DFT results

PBEsol run on intermetallic NbRh4Al5 (P4/mmm, #123) finished: ρ(300 K) = 12.2 μΩ-cm
PBEsol run on ZrAlB4 (zirconium aluminum boride) (Pmma, #51), superlattice, 2/2 stacking finished: ρ(300 K) = 14.5 μΩ-cm